DFT results

crystal & system & functional & remark & result \\
\hline
clean NiO(100) surface & etch step *OH + *OH → *O + H2O(g) (H2O forming from OH and a neighbouring OH; once the site has reacted with 2 HBr), A = 1.38 nm² per surface cell & HSE06-D3(BJ)//r2SCAN+rVV10 & not checked against measurements; a higher saddle may lie on the way; includes a rearrangement after desorption; no Hubbard U; the initial surface may have a lower form & overall activation energy with desorption included, taken as the largest climb from any state to a later one 1.84 eV \\
uncoated rutile-phase SnO2(110) & ordered monolayer of the sulfonic acid C4H10O3S (R-SO3H → RSO3* + H*, R = butyl, H* on a surface anion), 3.11 molecules/nm², 2 per cell & rev-vdW-DF2 & not checked against measurements; sensitive to the slab's thickness & reaction energy per molecule relative to the uncoated surface and gas-phase molecules (negative = favorable) -2.88 eV; grafting energy per unit area from the vapour onto the ungrafted surface (negative = favourable) -8.9 eV/nm² \\
aqueous conversion of [Cu(C5HF6O2)(H2O)4]⁺ (octahedral, doublet, ligand bound by 2 carbonyl O) to [Cu(C5HF6O2)(H2O)2]⁺ (square planar, doublet, ligand bound by 2 carbonyl O) & balanced by liquid water; ligand, in any protonation state: hexafluoroacetylacetonate & PBE0-D3(BJ)/SMD//B3LYP-D4 with no outer waters & not checked against measurements & ΔG°(25 °C) 10.4 kJ mol⁻¹ \\
breaking of the silicon-oxygen (Si-O) bond of Si(CH2OH)(OH)2-OSiH3, a cluster model of a low-k film or a silane monolayer, by H3PO4 in water & 3 additional explicit water molecules, 1 M etchant, associative mechanism & ωB97M-V/C-PCM//B3LYP-D4 & this method missed its lab check & ΔG_RC relative to isolated reactants (T = 25 °C) 6.1 kJ mol⁻¹; G(first intermediate, adduct) − G(separated reactants) at 25 °C 49.0 kJ mol⁻¹; Gibbs free energy of the second transition state (H transfer) relative to the separated reactants at 25 °C 61.6 kJ mol⁻¹; Gibbs free energy of the second intermediate (adduct) relative to the separated reactants at 25 °C 49.7 kJ mol⁻¹; relative Gibbs energy of TS3 (Si-O scission, 25 °C, separated reactants = 0) 53.2 kJ mol⁻¹; product-complex free energy at 25 °C, referenced to the free reactants 21.8 kJ mol⁻¹ \\